* α-AlF3(01-12) at its fivefold site, ligand transfer F* + HI → I* + HF, which hands I to a top Al atom (originally bonded to 5 F), 1.92 nm² cell: rev-vdW-DF2//r²SCAN+rVV10 (remark: not checked against measurements) E(most strongly bound state found) − E(separated reactants) -0.93 eV, energy of the separated products relative to the most strongly bound state found 1.47 eV
* clean Ta(110), C atom (bonded to H, 2 C and O) of intact adsorbed iPrOH, coverage 0.81 per nm²: r²SCAN on r²SCAN+rVV10 geometries (remark: at best metastable, as a reacted form is lower) ground-state q_Bader(C) 0.31 e, Q_Bader of C (final state, incl. core-hole charge) -0.71 e, adsorbate Bader electron gain in the core-hole state (overstates charge transfer) 0.58
* clean Cu(110), ordered monolayer of the thiol C4H10S (R-SH → RS* + ½ H2, R = butyl), 4.46 molecules per nm², 2 per cell: rev-vdW-DF2 (remark: not checked against measurements) bare-substrate work function 4.72 eV
* β-Ga₂O₃ (No. 12), lithium-nitrogen pair (Li_Ga–N_O), charge +2, at a 3-fold site of O and a 4-fold site of Ga, C1 symmetry, local vibrational mode: the 2nd highest of 3, an asymmetric O-N-O stretch: RPBE at r²SCAN's lattice (remark: its lab check passed, but had no case like this) ω_harm (80-site cell, 1 k-point) 943 1/cm
* Si(111), with one F on each top Si atom, after adsorbing 1.7 F per nm², 1.15 nm² cell: r²SCAN+rVV10 (remark: a rebuilt layer, which a real surface needn't reach) total number of ruptured back bonds in the cell 2
* wurtzite GaN, magnesium-silicon pair (Mg_Ga–Si_Ga), charge 0, atom: Si with 4 N at 1.74 to 1.79 Å, part of the defect: r²SCAN ΔSCF (remark: such values missed their lab check; the frozen core may make Si's shifts 10 to 20% too large) Si 2p core-level binding energy shift relative to substitutional Si on the Ga site in charge state +1 -0.50 eV, Si 2p BE shift due to initial-state effects, relative to the Si-on-Ga defect at q = +1 -0.52 eV, Si 2p XPS shift due to final-state effects (referenced to silicon substituting for gallium in the +1 charge state) 0.02 eV
* Nb₂N (No. 162), chromium incorporated on the niobium sublattice, rich limits set by the pure elements or spontaneous vacancies, ignoring other compounds: PBEsol on r²SCAN geometries (remark: not checked against measurements) solution energy of Cr under Nb-rich conditions, relative to bulk Cr 1.55 eV, solution energy of Cr under N-rich conditions, relative to bulk Cr -0.05 eV
* Mo₂C (No. 60), ζ-Fe2N-type structure, axes a < c < b, in tension along [001], other stresses relaxed: r2SCAN meta-GGA E (small strain) 389 GPa
* amorphous SiO₂ surface with 4.1 OH groups per nm², band of the antisymmetric deformation of CH3 bonded to N (mixed with the antisymmetric deformation of CH3 bonded to C; scissor of CH2 bonded to C and N; 5 modes per cell) at the reacting site before the step O-H* + (O)2Hf(NEtMe)2* → (O)3Hf(NEtMe)* + HNEtMe (earlier: Hf(NEtMe)4 binds at O-H and loses NEtMe as HNEtMe, then the grafted group loses NEtMe as HNEtMe to another O-H), 1.5 nm² cell: DFT (PBEsol) (remark: such values missed their lab check in r2SCAN+rVV10; one small patch, and a learned potential made the glass) harmonic freq. (intensity-weighted avg.) 1417 1/cm
* amorphous Ga-Zn-O with Ga:Zn = 2:1, Ga atom (bonded to 4 O; 3.46 Å from the defect) at interstitial H (charge +1; as a hydroxyl; nearest metals Ga at 2.4 Å, Ga at 2.5 Å, Zn at 2.5 Å, Ga at 2.6 Å and Ga at 3.4 Å): r2SCAN meta-GGA (remark: such values missed their lab check; a learned potential made the glass; includes a lasting rearrangement of the glass) ⁷¹Ga quadrupolar coupling constant C_Q 19.7 MHz, η (EFG) 0.67
* amorphous indium gallium zinc oxide with an atomic ratio of In:Ga:Zn = 1:3:6, Zn atom (bonded to 4 O; 3.26 Å from the defect) at interstitial H (charge +1; as a hydroxyl; nearest metals Zn at 2.2 Å, Zn at 2.4 Å, Ga at 2.4 Å, In at 2.7 Å and Zn at 2.8 Å): HSE06 on r²SCAN geometries (remark: such values missed their lab check; a learned potential made the glass) nuclear quadrupole coupling constant C_Q of ⁶⁷Zn 22.7 MHz
* amorphous indium gallium zinc oxide with an atomic ratio of In:Ga:Zn = 3:1:1, O atom (bonded to 3 In and 1 Zn; 3.44 Å from the defect) at an O vacancy with one H 3.9 Å away (charge -1; as H on metal; the missing O was bonded to 2 In and 1 Zn; the metals nearest to the vacant site are Ga at 1.1 Å, Zn at 1.8 Å, Zn at 2.0 Å, In at 3.3 Å and Zn at 3.4 Å): r2SCAN meta-GGA (remark: not checked against measurements; a learned potential made the glass; it may ionize in a larger cell; metals trap two of the electrons, and in HSE06 such forms are almost never as stable as charge +1; without the cell's charged background, about 0.2 eV higher per unit of positive charge; with the core hole its sign may differ) O 1s BE shift (initial state only) vs. mean O BE of the defect-free film -0.21 eV, initial-state O 1s core-level binding energy shift relative to the same atom in the defect-free structure -0.09 eV
* clean Pd(111), N atom (bonded to 2 C and Si, and to Pd of the surface) of intact adsorbed SiMe3(NMe2), coverage 0.95 per nm²: PBEsol ΔSCF on r²SCAN+rVV10 geometries (remark: its lab check passed, but had no case like this) N 1s binding energy (referenced to the Fermi level, calibrated to one measured line) 398.84 eV
* amorphous Ga-Zn oxide (Ga:Zn = 1:5), O atom (neighbours Ga at 1.90 Å (which has 4 O), Ga at 2.02 Å (5 O), Zn at 2.06 Å (4 O), Zn at 2.12 Å (4 O); 3.36 Å from the defect) at an O vacancy (charge +2; the missing O was bonded to 1 Ga and 2 Zn; nearest metals Zn at 1.8 Å, Zn at 1.8 Å, Ga at 2.9 Å, Zn at 3.1 Å and Zn at 3.5 Å), 1 eV broadening, energy scale calibrated to ZnO's measured peak: LAK with a full core hole on r²SCAN geometries (remark: not checked against measurements; a learned potential made the glass) O K-edge XANES peak height (absolute cross section, peak 1 of 3) 1.05 Mb, O K-edge XAS peak cross-section (peak 2 of 3) 0.81 Mb, oxygen K-edge X-ray absorption cross section at peak 3 of 3 0.78 Mb
* step 1,3-cyclohexadiene* → cyclo[CH₂CHCHCHCHCH]* + H* on Mo(110) bearing a precoverage of 2.9 (CH₃)₃CN per nm², 1.75 nm² cell, chd: 1,3-cyclohexadiene: optB88-vdW//rev-vdW-DF2 (remark: the same calculation in rev-vdW-DF2 missed its lab check on clean surfaces' barriers; any barrier to entering the layer is left out) ETS relative to the gas-phase reactant -0.85 eV
* NH₃ adlayer on the Al/Ru-terminated RuAl(110) surface, 1.01 nm² cell: r²SCAN+rVV10//rev-vdW-DF2 (remark: not checked against measurements; the slab's lower magnetic state isn't used) mean adsorption energy (per adsorbate, negative for favorable adsorption) at a surface density of 1.0 nm⁻² -1.17 eV, mean adsorption energy (per adsorbate, negative for favorable adsorption) at a surface density of 2.0 nm⁻² -1.11 eV, mean adsorption energy (per adsorbate, negative for favorable adsorption) at a surface density of 3.0 nm⁻² -1.03 eV, mean adsorption energy (per adsorbate, negative for favorable adsorption) at a surface density of 3.9 nm⁻² -0.94 eV, mean adsorption energy (per adsorbate, negative for favorable adsorption) at a surface density of 4.9 nm⁻² -0.85 eV, mean adsorption energy (per adsorbate, negative for favorable adsorption) at a surface density of 5.9 nm⁻² -0.78 eV
* α-quartz GeO₂ (No. 152), fluorine-hafnium pair (F_O–Hf_Ge), charge +1, atom: F with 1 Ge at 1.73 Å, part of the defect: HSE06 ΔSCF on r²SCAN geometries (remark: such values missed their lab check, which had only other elements) F 1s core-level binding energy shift relative to substitutional F on the O site in charge state +1 -2.18 eV
* InGaZnO4 (P2/m), N on O's site next to a vacancy of Zn, with its cations ordered, on the O site with 2 Ga + 2 Zn neighbours at a mean 2.03 Å, net spin 0 μB at charge -1 and 1 μB at charge -2, in a metastable form at charge -1: r2SCAN meta-GGA (remark: one charge is never the lowest (negative U); a lower electronic state was found; such energies were too low in their lab check) vertical emission energy for recombination of a conduction band electron with the defect in charge state -1 1.10 eV, Franck-Condon photoionization energy for hole release from charge -1 0.70 eV
* vacuum-separated Hf₀.₅Zr₀.₅O₂ (-111) slab containing 6 cation layers and constructed from the monoclinic structure (space group P21/c), Hf and Zr in alternate planes, bare, doped with 1 Be for Hf and 1 O vacancy per 44 Å² cell, dopants in the second cation layer: LDA on r²SCAN+rVV10 geometries (remark: not checked against measurements; includes a move of the O vacancy to the surface) solution energy per beryllium atom from wurtzite BeO, releasing monoclinic HfO₂ 2.455 eV per Be, dopant-induced shift in the vacuum-level step ΔE_vac (dopant side minus far side) -0.24 eV
* vacancy-compensated In-doped Pca2₁ HfO₂, In on 6.25% of cation sites and vacancies on 1.56% of O sites, (001) film at -2% biaxial strain, one quasi-random Hf30In2O63 cell, uniform polarization reversal with oxygen crossing the cation planes, through Pbcm: r²SCAN+rVV10 (remark: this method missed its lab check; real films switch at far lower fields) theoretical intrinsic coercivity from the steepest slope of the polarization-reversal path, forward 22.6 MV/cm, intrinsic coercive field for backward switching, from the steepest slope of the energy path 21.6 MV/cm
* CrF₃(01-12) slab at its fivefold-coordinated site, reaction Cr(Me2amd)* + 2 F* → Cr vacancy + CrF2(Me2amd)(g) (Me2amd = N,N'-dimethylacetamidinate) at a top Cr atom (originally bonded to 5 F), 1.27 nm² cell: r²SCAN+rVV10 (remark: not checked against measurements; includes a rearrangement of the surface) E_des(etch product) 7.54 eV
* amorphous In-Zn-O with In:Zn = 1:3, hydroxyl's O at interstitial H (charge +1): r²SCAN with a full core hole (remark: such values missed their lab check; a learned potential made the glass; some sites include a lasting rearrangement of the glass) mean O K-edge onset energy of the 8 sites coordinated by 1 In and 2 Zn (at a cross section of 0.25 Mb, 1 eV broadening, aligned to the experimental ZnO peak) 533.42 eV, 12-site average of the K-shell photoabsorption threshold Eth of O in 3-fold Zn coordination (0.25 Mb crossing, 1 eV smearing, calibrated to the experimental ZnO peak position) 533.58 eV, center of gravity of the O K-edge absorption from 528 to 548 eV (mean of 31 sites, 1 eV broadening, energy scale calibrated to the measured ZnO peak) 539.43 eV, O K-edge XANES centroid energy (min. of 31 sites, range 528–548 eV, broadening 1 eV, calibrated to the expt. ZnO peak) 538.80 eV, centre of gravity of the oxygen K-edge X-ray absorption from 528 to 548 eV, with 1 eV broadening and the energy scale set by the measured ZnO peak, largest of 31 site values 540.07 eV, O K-edge centroid scatter (1σ, 31 sites) 0.26 eV
* monoclinic ZrO2 (P21/c), Ru on Zr's site, charge -1, spin 1/2, about C1 symmetry, nucleus: Ru with 6 O at 1.99 to 2.23 Å, part of the defect and with the most spin: r²SCAN on HSE06 geometries atomic spin population (Voronoi partitioning) 0.847 electrons
* reaction AlH3(N(CH3)3)* → AlH3* + N(CH3)3* on Al/Sc-terminated Al3Sc(111) precovered with 5.2 I per nm², 1.16 nm² cell: harmonic transition-state theory on optB88-vdW//rev-vdW-DF2 (remark: the same calculation in rev-vdW-DF2 missed its lab check on clean surfaces' barriers; the layer rearranges into a higher form than its reference, and a lower one may exist; no saddle was found on the path; may be too fast, as any rise to the separated fragments isn't counted) decadic logarithm of the forward rate coefficient in s⁻¹ at 200 °C 2.3, decadic logarithm of the forward rate coefficient in s⁻¹ at 300 °C 4.5, decadic logarithm of the forward rate coefficient in s⁻¹ at 400 °C 6.0